Calculated properties

## TiSnO3 (space group R-3), (0001) surface, against: water
r2SCAN meta-GGA results
ionisation potential (IP) with the slab's exchange-correlation functional: 5.09 eV
electron affinity χ at the slab's level of theory: 3.30 eV